First-principles data

O_i in a-In-Ga-Zn-O (In:Ga:Zn = 1:1:2), at a site where it rests at charge 0 as a peroxide ion, with O bonded to Zn at 1.98 Å, In at 2.30 Å, In at 2.33 Å, and O bonded to Zn at 2.05 Å, Zn at 2.30 Å by DFT (r2SCAN) (remark: a learned potential made the glass; not checked against measurements, and a related check on crystals missed; a single hole may be bound too weakly; one site in one model; the holes would rather be in the valence band) -> (0/-) charge transition level below the CBM 1.43 eV, (0/-) charge transition level above the VBM -0.11 eV
zinc-blende InP (space group F-43m), vacancy of In next to a vacancy of P, charge -1, spin 1/2, about C3v symmetry, nucleus: P with 4 In at 2.56 Å, 6.32 Å from the atom with the most spin, mean of 6 alike by DD-PBE0 on HSE06 geometries (remark: this charge is never the stable one) -> Voronoi spin population of the atom 0.006 electrons
A15 Mo₃Ga, DFT-r2SCAN optimised crystal structure by DFT (r2SCAN) -> average Fermi velocity 5.11 ×10⁵ m/s
gaseous SbCl2(SMe), name: dichloro(methanethiolato)antimony by ωB97X-D3(BJ) -> zero-point energy EZP 1.147 eV, smallest harmonic wavenumber 64 cm-1, maximum harmonic wavenumber ν̃_max 3194 cm-1